Simulation summary

At the r2SCAN+rVV10 level, a free-standing (110) slab of nonpolar orthorhombic (Pbcn) Hf0.5Zr0.5O2 with 4 cation layers (Miller indices referred to a 5.0 × 5.7 × 5.2 Å cell, alternating Hf and Zr planes, 3 H2O adsorbed per 39 Å² cell on each surface) (remark: not checked against measurements; it may have no barrier to the lower form; only metastable) shows an E_form from bulk monoclinic P21/c and free molecular H2O at 0 K of 50.6 meV per cation and a ΔE above the lowest-energy configuration found for the same film of 24 meV per cation.